Calculated properties

DFT-HSE06 gives the Sn_Sc defect in LaScTl2Se4 [#10] (sublattice concentration 1/4) a substitutional energy of 4.18 eV. r²SCAN+rVV10+SOC gives the Te_S defect in InS [#58] (sublattice concentration 1/16) a substitutional energy of 1.07 eV. vdW-DF-cx gives the Ag_Ca defect in rocksalt CaO [#225] (sublattice concentration 1/27) (remark: doubtful: it includes the strain energy of another functional's geometry) a substitutional energy of 6.42 eV. DFT-PBEsol gives the Cu_Pt defect in La3Pt2Zn4 [#12] (sublattice concentration 1/6) a substitutional energy of 1.78 eV.